| Crystal | Method | log10 k_fwd (s⁻¹) at 200 °C | log10 k_fwd (s⁻¹) at 300 °C | log10 k_fwd (s⁻¹) at 400 °C | lg(k_rev/s⁻¹) at 300 °C, site-normalised, unit coverages | log10 of the reactive sticking coefficient at 300 °C |
|---|---|---|---|---|---|---|
| elementary step HCHO* + * → CH2* + O* on Ru(0001) | harmonic transition-state theory on RPBE//rev-vdW-DF2 | 4.9 | 6.4 | 7.5 | -3.4 | -6.2 |